First-principles data

HSE06 on r²SCAN geometries gives an O atom (bonded to 1 In, 2 Ga and 1 Zn; 2.37 Å from the defect) at an O vacancy holding two H (charge 0; as two H on metals; the missing O was bonded to 2 Ga and 2 Zn; nearest metals Zn at 1.9 Å, Ga at 2.0 Å, Ga at 2.1 Å, Zn at 2.4 Å and Zn at 3.4 Å) in amorphous phase of In-Ga-Zn-O with 1:3:2 cation stoichiometry (remark: such values missed their lab check; a learned potential made the glass) a ¹⁷O C_Q of 3.51 MHz. rev-vdW-DF2 on r²SCAN+rVV10 geometries gives one CH4 molecule in hydrogenated amorphous silicon carbonitride (SiCN:H) with 21% H (modelled as Si46N32C26H28) (at one cell's bottleneck, in a ring of 10 Si, 6 C and 4 N atoms, centred 1.82 Å from the nearest atom of the undisturbed glass, closest contact H to H 1.73 Å) (remark: not checked against measurements; the glass is a bond-switching model; for the intact gas, which may also react with the glass; counted from a lower form of the glass) a diffusion barrier (highest point on the lowest-barrier path through the glass, relative to the lowest-energy site) of 1.39 eV. HISS predicts that a carbon-on-oxygen substitution (CO) in hexagonal lanthana (total magnetic moment 1 μB for q = +1 and 2 μB for q = 0, metastable configuration at q = +1) (remark: one charge is never the lowest (negative U); a lower electronic state was found; the host also self-traps holes; such barriers missed their lab check, and real ones can be far lower) has a classical hole capture barrier at charge 0 from the configuration coordinate diagram of 0.74 eV and a Marcus activation energy for hole capture by the defect in charge state 0 of 0.66 eV. HSE06 gives a vanadium-on-aluminum substitution in wurtzite aluminum nitride in P6_3mc (charge -1, spin 3/2, about C1 symmetry, nucleus: Al with 4 N at 1.85 to 1.91 Å, 3.03 Å from the atom with the most spin, mean of 2 alike) (remark: the isotropic part lacks core polarization) an isotropic component of the aluminum-27 hyperfine interaction of 5.06 MHz and a b(²⁷Al) = (A∥ − A_iso)/2 of 0.65 MHz. r²SCAN with HSE06 band edges predicts that a lead-on-lithium substitution (PbLi) in rhombohedral LN in R3c (μi = μi(pure element) for every species) (remark: not checked against measurements) has a defect formation energy at mid-gap of 2.91 eV and a lowest-formation-energy charge state at midgap of 3 e. HISS gives oxygen interstitial close to the amorphous Al2O3/amorphous SiO2 interface (depth of 0.9 Å in amorphous Al2O3 from interface 2, 4 Al neighbor(s) in charge state +2, 4 Al neighbor(s) in charge state -2) (remark: one site in one model; the defect moves or rebonds away from this site; a charge may be bound only by the small cell; the same calculation in HSE06 missed its lab check) an effective correlation energy U_eff at charge state -1 of -0.78 eV. RPBE ΔSCF on r²SCAN+rVV10 geometries gives a surface Cu atom (bonded to 8 Cu, and to 2 C of the adsorbate; 0.1 Å above the adsorbate-free surface's top heavy atom) beside intact adsorbed acetylacetone (enol) on uncovered (100) face of copper (adsorbate coverage of 0.99 per nm²) (remark: its lab check passed, but had no case like this) a BE(Cu 2p3/2) relative to the Fermi edge with single-line experimental calibration of 932.68 eV and a Cu 2p3/2 chemical shift referenced to the substrate's own Cu 2p3/2 line of -0.13 eV. HISS gives aluminum vacancy near the Al2O3/Al0.25Ga0.75N(0001) interface (depth 3.4 Å in Al0.25Ga0.75N, interface 1 = Ga-polar (0001) Al0.25Ga0.75N meeting Al2O3, 4 N nearest neighbours) (remark: one site in one model; the defect moves or rebonds away from this site; the same calculation in HSE06 missed its lab check) a defect transition level (+4/+3) above EV of Al0.25Ga0.75N of 0.85 eV. LAK on r²SCAN geometries predicts that cubic BN (F-43m) doped with Ge on 3.12% of the B sites (2.7×10²¹ cm⁻³) (periodically repeated neutral dopants, lattice constants fixed at the undoped r2SCAN values, no SOC) (remark: the same calculation in HSE06 missed its lab check) has a calculated Δ(EC − EV) of the pristine host with the same density n of jellium-compensated electrons of -0.047 eV, an optical mass m_opt with the donors replaced by host atoms and jellium at the same free-electron count of 0.448 mₑ and an intraband plasma frequency of the pure host at equal electron doping with a homogeneous neutralizing background of 2.86 eV. harmonic transition-state theory on rev-vdW-DF2 predicts that the reaction Al(CH3)3* → Al(CH3)2* + CH3* on Al/Co-terminated CoAl(110) precovered with 6.6 CH3 per nm² (0.91 nm² cell) (remark: this method missed its lab check on clean surfaces' barriers; the layer rearranges into a higher form than its reference, and a lower one may exist; an adsorbed state may be short-lived; only an estimate, as no saddle converged; DFT didn't follow the whole path) has a log10 kb (s⁻¹ per site, unit coverages) at 300 °C of -2.9. rev-vdW-DF2 on r²SCAN+rVV10 geometries predicts that one triplet O2 molecule in B-doped silica glass with B/Si = 4/15 (simulated as Si30B8O72) (most stable site in a single supercell, center 3.22 Å from the nearest unperturbed host atom, shortest guest–host distance d(O–B) = 3.16 Å) (remark: not checked against measurements; the glass is a bond-switching model; the search can miss sites where the gas takes an electron or reacts) has an incorporation energy E_inc (free-gas reference, negative means bound) of -0.27 eV. r2SCAN gives an O atom (bonded to 1 In and 2 Ga at 1.87 to 2.13 Å) in amorphous In-Ga-Zn oxide (In:Ga:Zn = 1:4:1) (defect-free, quenched sample 5) (remark: such values missed their lab check; a learned potential made the glass) a ¹⁷O C_Q of 5.83 MHz and a ηQ of 0.70. LAK gives C on N's site in a stack of amorphous HfO2 between TiN(001) electrodes with 5.2 more O per nm² (in the electrode's outer plane at interface 1, at a site bonded to 1 Hf + 5 Ti, 8.6×10¹³ per cm²) (remark: one site in one model) a Q_Bader(C) of -1.93 e. transition-state theory on r²SCAN+rVV10 predicts that the reaction O-H* + Si2Cl6 → O-Si(SiCl3)Cl2* + HCl (first ligand exchange; SiCl3 = trichlorosilyl) on TiN(111), with a full layer of O in the places of the next N, and H on one O in three (0.93 nm² cell) (remark: this method missed its lab check on barriers) has a base-10 logarithm of the rate constant (s⁻¹) at 300 °C, with the adsorbed state as the initial state of 2.9 and a base-10 logarithm of the rate constant (s⁻¹) at 400 °C, with the adsorbed state as the initial state of 4.2. RPBE on rescaled r²SCAN geometries gives a single S atom inserted into amorphous Ti42Si8N50 (in one cell, at the most stable site, with nearby atoms Si 2.19, Ti 2.31, Ti 2.56 Å away, without zero-point energy) (remark: not checked against measurements; a cell of the glass isn't fully settled; a most stable site has a host atom moved to another place, and a lower one may have been missed; a learned potential made the glass) a solution energy per atom at the most stable site relative to triplet S2 gas of -2.12 eV. HSE06 on r²SCAN+rVV10 geometries gives wurtzite GaN with 8.33% Mg and 8.33% Si on the cation sublattice ((0001) thin film, in-plane biaxial strain +2%, one Ga40Mg4Si4N48 quasirandom supercell, homogeneous ferroelectric switching along the path through the planar h-BN-like configuration) (remark: not checked against measurements) a switching barrier Eb of 452.9 meV per formula unit. PBE0-D3(BJ)/SMD//B3LYP-D4 gives the aqueous-phase reaction between H2O2 and Ti(OH)3(OTiF2(OH)) producing TiF2(OH)(OOH) and Ti(OH)4 (1 molar in pure water, molecules treated as undissociated, explicit solvent omitted) (remark: checked against only a few measurements) a Gibbs free energy of reaction at 25 °C of 13.9 kJ mol⁻¹. harmonic transition-state theory on optB88-vdW//rev-vdW-DF2 gives CH3CH2OH* → CH3CHOH* + H* on Ir(111) already carrying 2.9 × 10¹⁴ CH2CHCH2/cm² (1.03 nm² of surface per periodic cell) (remark: the same calculation in rev-vdW-DF2 missed its lab check on clean surfaces' barriers; any barrier to entering the layer is left out) a log10 of the reactive sticking coefficient at 300 °C, neglecting site blocking by the layer of -6.5. HSE06 gives La on Si's site in Si2CN4 in Aea2 (remark: this charge state isn't settled) a d_min(La–N), q = -1 of 2.32 Å, a Δr(La) from the lattice site, q = -1 of 1.03 Å, a d_min(La–N), q = -3 of 2.19 Å and a Δr(La) from the lattice site, q = -3 of 1.05 Å. RPBE//r²SCAN+rVV10 gives the reaction Ge(HCOO)* + HCOOH(g) → Ge(HCOO)2* + H* (on O) at a top Ge atom (originally bonded to 5 O) on bare r-GeO2(110) (r = rutile) (simulation cell with a 1.43 nm² cross-section parallel to the surface) (remark: not checked against measurements; a state may be metastable; sensitive to the slab's thickness) an energy change on ligand uptake of 0.90 eV. r2SCAN gives the Sn-decorated bcc Mo Σ11(113)[1-10] symmetric tilt GB (with 1.01 solute atoms per square nanometre) (remark: this method missed its lab check) a minimum segregation energy over all sites, relative to the most stable bulk Mo site (negative if bound) of -1.29 eV. r²SCAN+rVV10 gives the etch step (*O)3SiF + HF(g) + NH3(g) → (*O)2SiF2 + *OH + NH3(g) (HF breaking the Si-O back bond, with NH3 as the proton's relay) on α-quartz SiO2(10-10) surface with 7.6 vicinal Si-OH groups per nm² (computational cell spanning 1.31 nm² in the surface plane) (remark: this method missed its lab check on barriers; a better way to the gas may need less; a higher saddle may lie on the way; a proton is already shared or passed in the adsorbed state; the reference surface relaxed to a lower form) an overall barrier height (greatest energy of any state above any preceding one, desorption steps included) of 2.12 eV. r²SCAN-D4//ωB97X-D3(BJ) gives the gas-phase proton-transfer reaction Sn(CH3)2Cl2 + HCl → Sn(CH3)Cl3 + CH4 an enthalpy change of the reaction at 298 K of -96.1 kJ mol⁻¹. r²SCAN-D4//ωB97X-D3(BJ) predicts that the product complex of the gas-phase abstraction WH2Cp2 + O → WHCp2 + OH (2S+1 = 3) (remark: not checked against measurements; strong spin-orbit coupling is left out) has an enthalpy relative to the separated reactants at 298 K of -366.5 kJ mol⁻¹. r²SCAN+rVV10 predicts that a gain peak (mostly the Ge-H stretch of GeH bonded to three Si) in the infrared difference spectrum (after less before, reacting groups only, field normal to the surface, 20 cm-1 line width) of the step AsH3(g) → AsH2* + H* (at the two atoms of one dimer (bare Si and bare Ge)) on bare Si(001)-2×1 (cell covering 2.4 square nanometres) (remark: not checked against measurements; the product may have lower forms) has a ΔIIR gained per cell (equal-height single line) of 18 km/mol. HSE06 gives a manganese substitutional in cubic diamond (C) (charge +1, spin 1, about C3v symmetry, nucleus: C with 4 C at 1.53 to 1.55 Å, 3.91 Å from the atom with the most spin, mean of 12 alike) a ¹³C Fermi contact term a of -1.30 MHz, a dipolar ¹³C hyperfine coupling constant T (A∥ = a_iso + 2T) of -0.16 MHz, a Voronoi spin population of the atom of -0.005 electrons and a site-projected net spin of p character (PAW sphere) of -0.004 electrons. r2SCAN predicts that Ir diffusion along the symmetric tilt grain boundary of hcp Ru with boundary plane (10-11) and tilt axis [1-210] (remark: this method missed its lab check) has an Ir_Ru–V_Ru pair migration barrier along [1-210] of 1.97 eV and an Ir_Ru–V_Ru pair migration barrier along [10-1-2] of 2.72 eV. ωB97M-V//ωB97X-D3(BJ) gives the gas-phase dissociation NbF5(py)⁺ → NbF4(py)⁺ + F (py: pyridine) (remark: not checked against measurements) a dissociation energy at 0 K of 1.99 eV. r²SCAN+rVV10 predicts that a free-standing (111) slab of polar orthorhombic (Pca21) HfO2 with 10 cation layers (c-axis polarization, per 45 Å² cell: 1 extra OH⁻ on the positive side, 1 extra H⁺ on the negative side) (remark: not checked against measurements) has a separation of cation layers 7 and 8 (layer 1 at the face with positive polarization charge) of 2.938 Å, a separation of cation layers 8 and 9 (layer 1 at the face with positive polarization charge) of 2.943 Å and a separation of cation layers 9 and 10 (layer 1 at the face with positive polarization charge) of 2.927 Å. PBEsol + Boltzmann transport gives Co2MoB4 in Immm (remark: the same calculation in r2SCAN missed its lab check) a ρa(295 K), phonon-limited of 9.99 μΩ cm, a b-axis phonon-limited resistivity at 295 K of 8.55 μΩ cm, a phonon-limited electrical resistivity along c at 295 K of 13.9 μΩ cm and a direction-averaged phonon-limited resistivity at 295 K of 10.4 μΩ cm. HSE06-D3(BJ)//r²SCAN+rVV10 predicts that the etch step (*Ge)(*Si)GeF2 + F2(g) → (*Si)GeF3 + *GeF (F2 breaking the Ge-Ge back bond; once the site has reacted with 1 F2) on (100)-oriented Si0.5Ge0.5 with a 2×1 surface whose dimer atoms each carry one F (at the Ge (initially F 1.72/1.78 Å, Si 2.40 Å, Ge 2.43 Å) where the 2.43 Å bond breaks, 1.22 nm² cell area) (remark: not checked against measurements; one random arrangement of the alloy) has a reaction energy ΔEr (product relative to isolated reactants) of -5.64 eV and a reaction energy at the most favourable site found (product relative to separated reactants) of -5.84 eV. r2SCAN predicts that tantalum trialuminide in I4/mmm (TiAl3-type (D022) structure, pulled in tension along [100] under a constant hydrostatic pressure of 8 GPa, other stresses allowed to relax, with stress and strain zeroed at the pressurized state) has an ε_trans along [010] at ε_axial = +1% of -0.4 %, an ε_trans along [010] at ε_axial = +2.5% of -0.9 %, an ε_trans along [010] at ε_axial = +5% of -1.7 %, an ε_trans along [010] at ε_axial = +7.5% of -2.6 %, an ε_trans along [010] at ε_axial = +10% of -3.6 % and an ε_trans along [010] at ε_axial = +12.5% of -4.8 %.